Calculated properties

compound  symmetry  theory  V/N [A^3/atom]
ThSnTe  I4/mmm  r2SCAN+rVV10  29.4
RhPb₇  R-3  DFT-r2SCAN  29.1
AgNbCl₆  C2  r2SCAN+rVV10  25.7
Hg₂Nb₂O₆Se  I-42d  DFT-r2SCAN  14.7
NaMg₂PdPt₂  P4/mmm  DFT-r2SCAN  16.4
Li₅MgSn₂  I-42d  DFT-r2SCAN  18.6
Ho₂SbTe  P-6m2  r2SCAN+rVV10  29.4
KAcSnS4  P21  DFT-r2SCAN  30.3